DFT results

ErNbMo4 (space group F-43m, cubic) (uniaxially strained by -1% along [110]) was studied in GGA-PBEsol, where its average volume per atom equals 18 A^3/atom.

Within vdW-DF2, Sn2GeSi (space group P-4m2, tetragonal) is found to have a formation energy per atom of 0.1 eV atom⁻¹.